{"compound": "orthorhombic Al2As3Ga2Sb", "space_group": "Amm2", "method": "PET-MAD-S 1.6 (machine-learned potential)", "lowest optical phonon at the zone centre (negative if imaginary) [cm⁻¹]": 50.71, "mean lattice thermal conductivity at 300 K [W/(m K)]": 27.80, "mean lattice thermal conductivity at 300 K with a single isotope of each element [W/(m K)]": 28.31}